Calculated properties

CSi7Sn2 (P1, no. 1), neutral silicon vacancy defect (site 1 of 7), 30-atom cell, from the pure elements; r²SCAN (remark: doubtful: it includes the strain energy of another functional's geometry); ΔE_f: 1.8 eV
CNbTa (P3m1, no. 156), neutral niobium vacancy defect, 27-atom cell, from the pure elements; GGA-PBEsol; ΔE_f: 5.1 eV
GeN4Si2 (I-42d, no. 122), neutral antisite silicon on the germanium sublattice, 28-atom cell, from the pure elements; GGA-PBEsol (remark: doubtful: it includes the strain energy of another functional's geometry); ΔE_f: -2.3 eV
AlInN3Sc (P3m1, no. 156), neutral antisite indium on the aluminum sublattice, 24-atom cell, from the pure elements; GGA-PBEsol; ΔE_f: 3.2 eV
C3Mo2W (P-6m2, no. 187), neutral hydrogen at an interstitial site, 24-atom cell, from the pure elements; LDA (remark: doubtful: it includes the strain energy of another functional's geometry); ΔE_f: 0.1 eV
YAl2In2N5 (R3m), neutral Al-on-In antisite (site 2 of 2), 40-atom cell, from the pure elements; PET-OMat-S (machine-learned potential); ΔE_f: -2.3 eV
ordered MgSi0.5Ge0.5O3 (Cm, no. 8), neutral oxygen vacancy defect (next to 1 Ge and 2 Mg), 30-atom cell, from the pure elements; SevenNet-0 (machine-learned potential); ΔE_f: 4.0 eV
Na2LiSbO4 (P-6m2), neutral Na-on-Li antisite, under -1% of biaxial strain in the (0001) plane (on the ordered crystal's own axes), 32-atom cell, from the pure elements; SevenNet-0 (machine-learned potential); ΔE_f: 0.8 eV
BiSb3Se3Te3 (Pm, no. 6), neutral tellurium vacancy defect (next to 1 Bi and 2 Sb), 40-atom cell, from the pure elements; PBE+D3(BJ) (remark: doubtful); ΔE_f: 1.6 eV
C2TaTi (R-3m, no. 166), neutral carbon vacancy defect (next to 6 Ta), 32-atom cell, from the pure elements; optB86b-vdW (remark: doubtful: it includes the strain energy of another functional's geometry); ΔE_f: 0.7 eV
CaHg (Cmmm, no. 65), neutral calcium vacancy defect, under +1% of biaxial strain in the (110) plane, 32-atom cell, Hg-rich; r²SCAN (remark: doubtful); ΔE_f: 0.9 eV
ordered Sb2Se0.5Te2.5 (P-1, no. 2), neutral antimony self-interstitial, 30-atom cell, from the pure elements; r²SCAN+D3(BJ) (remark: doubtful); ΔE_f: 2.2 eV
Cd3S2Se (P3m1, no. 156), neutral cadmium vacancy defect (next to 3 S and 1 Se), 24-atom cell, from the pure elements; WC (remark: doubtful: it includes the strain energy of another functional's geometry); ΔE_f: 3.7 eV
ordered Mg0.5Zn0.5O (Cmmm, no. 65), neutral lithium at an interstitial site, 32-atom cell, from the pure elements; r²SCAN; ΔE_f: 0.5 eV
CNTi2 (R-3m, no. 166), neutral titanium vacancy defect, 28-atom cell, from the pure elements; rev-vdW-DF2 (remark: doubtful: it includes the strain energy of another functional's geometry); ΔE_f: 5.9 eV
ordered In0.5Ga0.5Te (R-3m, no. 166), neutral gallium vacancy defect, 28-atom cell, from the pure elements; PBE+D3(BJ) (remark: doubtful: it includes the strain energy of another functional's geometry); ΔE_f: 0.1 eV